First-principles data

Compound & Symmetry & Case & Functional & Remark & Result \\
\hline
wurtzite indium antimonide & - & +1.2% [0001] uniaxial strain & MS-PBEl & - & energy difference ΔE with respect to the unstrained lattice 1.118 meV/atom; uniaxial tensile stress (negative in compression) 0.921 GPa \\
CaTi2O4-type magnesium aluminate & - & (001) biaxial strain, ε$_∥$ = +3.6%, ε$_⊥$ = 0 & PET-MAD-S 1.6 (machine-learned potential) & - & energy difference ΔE with respect to the unstrained lattice 31.15 meV/atom; average in-plane stress (tensile positive) 14.88 GPa \\
orthorhombic IrSiP & Pmn2$_1$ & biaxially strained by -0.75% in the (010) plane & mBEEF & - & energy difference ΔE with respect to the unstrained lattice 2.109 meV/atom; average in-plane stress (tensile positive) -2.993 GPa \\
orthorhombic HfZr$_6$In & Amm2 & +0.8% [001] uniaxial strain & PET-OMat-S (machine-learned potential) & - & energy difference ΔE with respect to the unstrained lattice 0.438 meV/atom; uniaxial tensile stress (negative in compression) 0.761 GPa \\
trigonal Ni$_4$Cu$_5$Sn$_3$ & P3m1 & biaxially strained by -0.5% in the (11$\bar{2}$0) plane & PET-OMat-S (machine-learned potential) & - & energy difference ΔE with respect to the unstrained lattice 0.491 meV/atom; average in-plane stress (tensile positive) -1.137 GPa \\
rhombohedral GaAl$_4$N$_2$P$_3$ & R3m & (10$\bar{1}$0) biaxial strain, ε$_∥$ = +1.6%, ε$_⊥$ = 0 & PET-MAD-S 1.6 (machine-learned potential) & - & energy difference ΔE with respect to the unstrained lattice 6.849 meV/atom; average in-plane stress (tensile positive) 4.038 GPa \\
X2-scandium oxyorthosilicate & C2/c & biaxially strained by +1.5% in the (001) plane & rigid-ion Morse (force field) & - & energy difference ΔE with respect to the unstrained lattice 4.539 meV/atom; average in-plane stress (tensile positive) 3.913 GPa \\
monoclinic Hf$_2$MoWO$_{10}$ & Pm & biaxially strained by +1% in the (001) plane & MACE-MPA-0 (machine-learned potential) & - & energy difference ΔE with respect to the unstrained lattice 2.564 meV/atom; average in-plane stress (tensile positive) 2.973 GPa \\
monoclinic Ca$_2$Ti$_2$SnO$_8$ & C2/m & -3% [001] uniaxial strain & PBEsol & - & energy difference ΔE with respect to the unstrained lattice 6.657 meV/atom; uniaxial tensile stress (negative in compression) -5.420 GPa \\
AuIn2SnBi & P3m1 & +3% biaxial strain in the (0001) plane & LDA & doubtful & energy difference ΔE with respect to the unstrained lattice 8.731 meV/atom \\
rhombohedral Bi$_2$Se$_2$Te & R3m & biaxially strained by +3% in the (0001) plane & CHGNet 0.3.0+D3(BJ) (machine-learned potential) & doubtful: it relaxed to a cell whose proportions differ from the given one's by over 8% & energy difference ΔE with respect to the unstrained lattice 2.375 meV/atom; average in-plane stress (tensile positive) 0.393 GPa \\
BaSrZrTiO6 & F-43m & +3% uniaxial strain along [001] & PET-OMAD-S (machine-learned potential) & - & energy difference ΔE with respect to the unstrained lattice 9.023 meV/atom; uniaxial tensile stress (negative in compression) 7.024 GPa \\
trigonal Ga$_2$InPAs$_2$ & P3m1 & biaxially strained by +3% in the (0001) plane & PET-OMAD-S (machine-learned potential) & - & energy difference ΔE with respect to the unstrained lattice 17.11 meV/atom; average in-plane stress (tensile positive) 3.685 GPa \\
tetragonal FeCo$_8$ & I4/mmm & +2% strain along [100], no Poisson relaxation & EAM (force field) & - & energy difference ΔE with respect to the unstrained lattice 3.629 meV/atom; uniaxial tensile stress (negative in compression) 5.001 GPa \\
rhombohedral Rh$_2$CoPtAl$_4$ & R$\bar{3}$m & biaxially strained by -2% in the (0001) plane & r2SCAN & doubtful & energy difference ΔE with respect to the unstrained lattice 13.85 meV/atom; average in-plane stress (tensile positive) -8.558 GPa \\
orthorhombic Co$_2$Ag$_3$Cu$_3$ & Amm2 & shear strain of +3% between the [010] and [001] directions & EAM (force field) & - & energy difference ΔE with respect to the unstrained lattice 2.445 meV/atom; shear stress 1.862 GPa \\